DFT results

Crystal, Space group, System, Method, Result, lab value
O3-potassium chromite, -, -, DFT-HSE06, computed band gap 4.82 eV, -
TaCS, "P-3m1, trigonal", -, r²SCAN+rVV10, net moment 0.00 μB per atom, -
Na2IrO4, "P2/c, monoclinic", -, DFT-r2SCAN, energy of formation -1.24 eV per atom, -
LuInN2, "Pmc2_1, orthorhombic", -, HSEsol, computed least direct gap 2.57 eV; density 8.41 g/cm³; energy above competing phases 144 meV/atom, -
LiTlZn2Se4, "I-42m, tetragonal", -, DFT-HSE06, computed least direct gap 1.80 eV, -
NaNbS2, "P6_3/mmc, hexagonal", start: r²SCAN, GW (G0W0@r²SCAN), computed band gap 1.12 eV, -
Lu3GaO6, "Cmc2_1, orthorhombic", -, DFT (LDA), density 9.58 g/cm³, -
KTaV2O8, "P-3m1, trigonal", no spin, DFT-r2SCAN, density 3.82 g/cm³; cohesive energy 6.13 eV/atom, -
B2 ruthenium monoaluminide, -, -, DFT-r2SCAN, bulk modulus 223 GPa, bulk modulus 208 GPa
K2NaTlBi2, "Ibam, orthorhombic", -, r²SCAN+rVV10, shear modulus 9 GPa; Young's modulus 24 GPa, -
CsMgAs, "P2_13, cubic", -, r²SCAN+rVV10, density 3.95 g/cm³; energy above competing phases 189 meV/atom; cohesive energy 2.55 eV/atom, -
Ca3Gd2Nb5N10, "R-3m, rhombohedral", -, DFT-r2SCAN, energy of formation -1.42 eV per atom, -
GeSbI2, P-3m1, -, r²SCAN+rVV10, net moment 0.00 μB per atom, -
Lu2FeS4, "I4_1/amd, tetragonal", -, DFT-r2SCAN, computed band gap 0.47 eV, -
Ta2Ir3Cu5, P4/mmm, no spin, DFT-PBE, energy of formation -0.26 eV per atom, -
LiMg4B3N6, Im-3m, -, DFT-r2SCAN, net moment 0.00 μB per atom, -
LaZn3P3, "P6_3/mmc, hexagonal", -, DFT-r2SCAN, volume 20.5 Å³ per atom, -
distrontium divanadate, "C2/m, monoclinic", -, DFT-r2SCAN, bulk modulus 65 GPa, -
RbCr5Te6Se2, "C2/m, monoclinic", -, DFT-r2SCAN, computed least direct gap 0.40 eV, -
KCoF4, Cmcm, -, r²SCAN+U, net moment 0.00 μB per atom, -
RbTl4F5, I4/m, -, r²SCAN+rVV10, energy of formation -2.06 eV per atom, -
Nb2S2F, "C2/m, monoclinic", no spin, DFT-PBE, shear modulus 54 GPa; Young's modulus 135 GPa, -
dibarium ferrite, "P4/mmm, tetragonal", -, r²SCAN+U, computed band gap 1.51 eV, -
LiMnN, P21/c, -, DFT-r2SCAN, computed band gap 0.00 eV, -